Computed values

According to r2SCAN meta-GGA, orthorhombic YScPtCu [Amm2] has a formation energy from the elements of -0.78 eV atom⁻¹. At the r2SCAN+rVV10 level, monoclinic Y₆Sn₂AsTe₃ [C2/m] shows a Bader volume averaged over Y sites of 17.0 Å^3, a Bader volume averaged over Sn sites of 41.4 Å^3, a Bader volume averaged over As sites of 35.8 Å^3 and a Bader volume averaged over Te sites of 41.6 Å^3.